First-principles data

Task: estimate the DFT (PBEsol) result for In on the Mg site (In_Mg) (next to 3 S and 1 Se) in trigonal Mg3S2Se in P3m1 (1 of 12 replaced) (remark: doubtful: the moment doesn't fit the electron count, so bands are partly filled on this k-mesh).
Answer: total spin moment ms of the cell 0.554 μB and largest on-site spin moment 0.148 μB

Q: What does DFT (PBE) give for Y2ScNbO7 in Cm?
A: The volume is 16 Å³ per atom.